First-principles data

Task: estimate the r2SCAN+rVV10 result for initially unpassivated aluminum (110) surface with bromine adsorbed to an areal density of 17.8 atoms/nm² (0.90 nm² supercell) (remark: a rebuilt layer, which a real surface needn't reach; this method missed its lab check on level shifts).
Answer: work function 5.50 eV and ΔΦ relative to the unmodified surface 1.33 eV

Q: What does RPBE on rescaled r2SCAN geometries give for a freestanding 0.86-nm-diameter nanowire oriented along the [111] direction of Mo (space group Im-3m) (10 atoms per period) (remark: this method missed its lab check on elements' work functions)?
A: The work function is 3.88 eV.

Task: estimate the rev-vdW-DF2 result for an adlayer of atomic N on Mo/Si-terminated tetragonal MoSi2(110) (1.25 nm² cell) (remark: the surface itself rearranges; may be far too high, as forms that rebuild the surface were set aside).
Answer: electron work function at a surface coverage of 12.0 nm⁻² 5.17 eV, mean Bader charge per adsorbate at 12.0 per nm² -2.00 e, electron work function at a surface coverage of 13.6 nm⁻² 5.09 eV, mean Bader charge per adsorbate at 13.6 per nm² -2.00 e, electron work function at a surface coverage of 16.8 nm⁻² 4.82 eV and mean Bader charge per adsorbate at 16.8 per nm² -2.00 e

Task: estimate the rev-vdW-DF2 result for an adlayer of dmap on Al-terminated θ-CuAl2(001) (1.46 nm² cell, dmap: 1-dimethylamino-2-propoxide) (remark: the surface itself rearranges; may be far too high, as forms that rebuild the surface were set aside).
Answer: electron work function at a surface coverage of 4.8 nm⁻² 2.26 eV and mean Bader charge per adsorbate at 4.8 per nm² -0.96 e

Task: estimate the rev-vdW-DF2 result for an adlayer of iPr-amd on Ni/Si-terminated NiSi(010) (axes b < a < c) (1.73 nm² cell, iPr-amd: N,N'-diisopropylacetamidinate).
Answer: electron work function at a surface coverage of 0.6 nm⁻² 3.93 eV, mean Bader charge per adsorbate at 0.6 per nm² -0.91 e, electron work function at a surface coverage of 1.2 nm⁻² 3.26 eV, mean Bader charge per adsorbate at 1.2 per nm² -0.95 e, electron work function at a surface coverage of 1.7 nm⁻² 2.89 eV and mean Bader charge per adsorbate at 1.7 per nm² -0.91 e

Q: What does rev-vdW-DF2 give for a C6H6 adsorbate layer on the Al-terminated (110) surface of γ-TiAl (supercell area of 1.37 nm²)?
A: The electron work function at a surface coverage of 0.7 nm⁻² is 4.04 eV, the mean Bader charge per adsorbate at 0.7 per nm² is -0.04 e, the electron work function at a surface coverage of 1.5 nm⁻² is 3.92 eV, the mean Bader charge per adsorbate at 1.5 per nm² is -0.05 e, the electron work function at a surface coverage of 2.2 nm⁻² is 3.87 eV and the mean Bader charge per adsorbate at 2.2 per nm² is -0.05 e.

Q: What does RPBE on rescaled r2SCAN geometries give for a free-standing 1.14 nm diameter [2-1-10] nanowire of TaN (space group P-6m2) (28 atoms per repeat, as Ta14N14) (remark: this method missed its lab check on elements' work functions)?
A: The work function is 4.36 eV.

Q: What does rev-vdW-DF2 give for an adlayer of RuCp on Ru(10-15) (supercell area of 1.69 nm²)?
A: The electron work function at a surface coverage of 4.1 nm⁻² is 3.65 eV and the mean Bader charge per adsorbate at 4.1 per nm² is -0.11 e.

Task: estimate the r2SCAN+rVV10 result for 1T-TiS2 monolayer, free-standing, with one top-side S point vacancy and one W atom (relaxed adsorption geometry, approach from above, periodic sheet of 47 atoms).
Answer: electron work function at the surface on the atom's side 5.34 eV

Q: What does rev-vdW-DF2 give for NO adlayer on Si-terminated C54-TiSi2(111) (supercell area of 1.36 nm²) (remark: the surface itself rearranges; at best metastable in rev-vdW-DF2; a structure isn't fully relaxed)?
A: The electron work function at a surface coverage of 10.3 nm⁻² is 5.98 eV and the mean Bader charge per adsorbate at 10.3 per nm² is -1.74 e.

Q: What does r2SCAN+rVV10 give for initially unpassivated platinum (111) surface with hydrogen adsorbed to an areal density of 22.5 atoms/nm² (0.80 nm² supercell) (remark: a rebuilt layer, which a real surface needn't reach; r2SCAN+rVV10's magnetism here may be an artefact; this method missed its lab check on level shifts)?
A: The work function is 4.92 eV and the ΔΦ relative to the unmodified surface is -0.87 eV.

Q: What does r2SCAN+rVV10 give for pseudomorphic Ru on bare TiN(100) (1 monolayer)?
A: The work function is 4.02 eV, the shortest adlayer–N(substrate) interatomic distance, first adlayer is 1.94 Å, the Bader charge per atom in the first layer is -0.22 e, the absolute value of the Hirshfeld-projected spin moment per atom, top layer is 0.00 Bohr magnetons and the top-layer εd relative to EF is -1.07 eV.